{"formula": "TaWS3Te", "sg": "Cm", "case": "sheet, 2 layers", "xc": "rVV10", "remark": "doubtful", "WF [eV]": 5.77}
{"formula": "GaTi3O", "sg": "Cmcm", "case": "(110) face, 5.9 Å thick film", "xc": "SG4", "WF [eV]": 3.43}
{"formula": "TiAl2", "sg": "I41/amd", "case": "(001) surface, 18.1 Å film", "xc": "DFT-LDA", "WF [eV]": 4.39}
{"formula": "Ta2PtS4Se2", "case": "ultrathin sheet", "xc": "DFT (PBEsol)", "WF [eV]": 5.21}